{"compound": "amorphous 3:1:2 indium-gallium-zinc oxide", "system": "O atom (neighbours Ga at 1.93 Å (which has 5 O), In at 2.13 Å (6 O), In at 2.16 Å (6 O), Zn at 2.31 Å (5 O)), defect-free, quenched sample 1, 1 eV broadening, energy scale calibrated to ZnO's measured peak", "method": "LAK with a full core hole on r2SCAN geometries", "remark": "not checked against measurements; a learned potential made the glass", "peak cross-section of the O K-edge absorption (1st of 2 peaks) [Mb]": 0.96, "peak cross-section of the O K-edge absorption (2nd of 2 peaks) [Mb]": 0.85}
{"compound": "amorphous 1:1:4 indium-gallium-zinc oxide", "system": "O atom (neighbours Ga at 1.83 Å (which has 4 O), Zn at 2.00 Å (4 O), Ga at 2.07 Å (5 O), Zn at 2.07 Å (5 O)), defect-free, quenched sample 2, rearranged to a lower form, 1 eV broadening, energy scale calibrated to ZnO's measured peak", "method": "r2SCAN with half a core hole", "remark": "not checked against measurements; a learned potential made the glass", "peak cross-section of the O K-edge absorption (1st of 3 peaks) [Mb]": 1.13, "peak cross-section of the O K-edge absorption (2nd of 3 peaks) [Mb]": 0.98, "peak cross-section of the O K-edge absorption (3rd of 3 peaks) [Mb]": 0.50}
{"compound": "amorphous 2:1:2 indium-gallium-zinc oxide", "system": "O atom (neighbours In at 2.02 Å (which has 4 O), In at 2.08 Å (6 O), Zn at 2.14 Å (5 O)), defect-free, quenched sample 2, 1 eV broadening, energy scale calibrated to ZnO's measured peak", "method": "r2SCAN with a full core hole", "remark": "not checked against measurements; a learned potential made the glass", "peak cross-section of the O K-edge absorption (1st of 4 peaks) [Mb]": 0.72, "peak cross-section of the O K-edge absorption (2nd of 4 peaks) [Mb]": 0.66, "peak cross-section of the O K-edge absorption (3rd of 4 peaks) [Mb]": 0.63, "peak cross-section of the O K-edge absorption (4th of 4 peaks) [Mb]": 0.71}
{"compound": "amorphous indium-zinc oxide (1:1 In:Zn)", "system": "O atom (neighbours Zn at 1.91 Å (which has 4 O), Zn at 1.95 Å (4 O), In at 2.09 Å (6 O)), defect-free, quenched sample 2, 1 eV broadening, energy scale calibrated to ZnO's measured peak", "method": "r2SCAN with a full core hole", "remark": "not checked against measurements; a learned potential made the glass", "peak cross-section of the O K-edge absorption (1st of 3 peaks) [Mb]": 0.84, "peak cross-section of the O K-edge absorption (2nd of 3 peaks) [Mb]": 0.68, "peak cross-section of the O K-edge absorption (3rd of 3 peaks) [Mb]": 0.46}